DFT results

Calculations on Al2Ga2ScN5 in R3m, No. 160 with PBEsol yield a cell volume per atom of 11.6 Å³/atom.
Calculations on TlKSeS in Ima2, No. 46 (+2.25% uniaxial strain along [010]) with GLLB-SC yield a theoretical direct gap Eg,dir of 2.499 eV.
Calculations on Mo4TaNb in P3m1, No. 156 with r2SCAN yield a density of 11.16 g/cc, an average nearest-neighbor distance of 2.737 angstrom, an a of 4.528 angstrom, a lattice parameter c of 5.513 angstrom and a mean distance between the tantalum site and the 8 closest atoms of 2.773 angstrom.
Calculations on Sr4Br7Cl in Pm with PBEsol yield a longitudinal wave speed cL in a polycrystal of 2.877 km s⁻¹, a transverse acoustic velocity vT in polycrystalline form of 1.566 km s⁻¹ and a ΘD (elastic) of 161.5 K.
Calculations on GaYF6 in Fm-3m, No. 225 (-1% biaxial strain in the (001) plane) with r2SCAN (remark: without LO-TO splitting) yield a highest-frequency Γ mode without LO–TO splitting of 675 cm^-1.
Calculations on Cu2W in I4/mmm, No. 139 with HSEsol yield a lowest q = 0 optical phonon frequency ν_opt (minus sign if imaginary) of 143.7 cm^-1.
Calculations on Ti6O in P-31m, No. 162 (-1% uniaxial strain along [11-20]) with PBEsol yield a density of states within about 0.2 eV of the Fermi energy of 0.757 states/eV per atom, an energy relative to the unstrained structure of 0.759 meV/atom and a uniaxial stress σ (positive in tension) of -1.564 GPa.
Calculations on CuZrHf4 in P4/mmm, No. 123 with SevenNet-l3i5 (machine-learned potential) (remark: without LO-TO splitting) yield a highest-frequency Γ mode without LO–TO splitting of 128 cm^-1.
With PET-OMat-S (machine-learned potential), we obtain for Ir2HfSc in I4/mmm, No. 139 a ΔHf of -0.99 eV/atom.
Calculations on In2Ga3AlP6 in P3m1 with PBEsol yield a K0 of 77 GPa.
With TASK, we obtain for CuMgP in F-43m, No. 216 an electron effective mass of 0.40 m_e.
With PET-OMat-S (machine-learned potential), we obtain for Ag2B2SeTe3 in C2, No. 5 (+3% biaxial strain in the (001) plane, other dimensions held) an energy relative to the unstrained structure of 14.83 meV/atom and a mean in-plane stress (negative in compression) of 3.231 GPa.
With HSE06, we obtain for c-Zr3N4 in I-43d (-1% biaxial strain in the (001) plane) a theoretical direct gap Eg,dir of 1.511 eV, an energy relative to the unstrained structure of 3.008 meV/atom and a mean in-plane stress (negative in compression) of -4.662 GPa. Measurements on unstrained Zr3N4 (cubic (c-Zr3N4), I-43d) find a band gap of 1.6 eV.
Calculations on InCrHf2 in P4/mmm, No. 123 with PBEsol yield a ΘD (elastic) of 267.7 K.
Calculations on PtLaSi3 in I4mm, No. 107 with HSE06 yield a cell volume per atom of 18.2 Å³/atom.
With r2SCAN, we obtain for Mg2CdSeTe2 in C222, No. 21 a ΔHf of -0.90 eV/atom.